r2SCAN with half a core hole run on amorphous InGaZnO4 generated with a cooling rate of 3 K/ps, O atom (neighbours Ga at 1.83 Å (which has 4 O), Ga at 1.85 Å (4 O), Zn at 1.97 Å (4 O)), defect-free quenched configuration #3, spectral broadening 1 eV, measured ZnO peak used as the energy calibration standard (remark: such values missed their lab check; a learned potential made the glass) finished: O K-edge absorption threshold (taken at a cross-section of 0.25 Mb) = 533.01 eV, centroid energy of the O K-edge absorption spectrum between 528 and 548 eV = 539.18 eV, photon energy of the 1st of 3 absorption maxima at the oxygen K edge = 535.6 eV, O K-edge absorption peak energy (2nd of 3 peaks) = 537.8 eV, energy of the 3rd of 3 peaks in the O K-edge XAS spectrum = 544.6 eV